* CuAu-I ordered InGaAs2 (#115): PBE lowest optical phonon frequency at Γ (imaginary shown as negative) 59.77 1/cm
* La6AlSb (#123): PET-OMat-S (machine-learned potential) lowest optical phonon frequency at Γ (imaginary shown as negative) 37.90 1/cm
* CuAu-ordered Ga2SbAs (#115), biaxially strained by +2.25% in the (100) plane: PET-OMAD-S+D3(BJ) (machine-learned potential) lowest optical phonon frequency at Γ (imaginary shown as negative) 65.26 1/cm
* LiAlH4 (lithium aluminum hydride) (#88): PBEsol+D3(BJ) lowest optical phonon frequency at Γ (imaginary shown as negative) 115.0 1/cm
* AgAl (#187), biaxially strained by +1.6% in the (0001) plane: PBEsol lowest optical phonon frequency at Γ (imaginary shown as negative) 137.9 1/cm
* TiCoCl6 (#146): rVV10 lowest optical phonon frequency at Γ (imaginary shown as negative) 66.77 1/cm
* PbCdTe2 (#156): PBE lowest optical phonon frequency at Γ (imaginary shown as negative) 13.70 1/cm
* SiGe (#44), biaxially strained by +1% in the (001) plane: GFN1-xTB (tight binding) lowest optical phonon frequency at Γ (imaginary shown as negative) 56.23 1/cm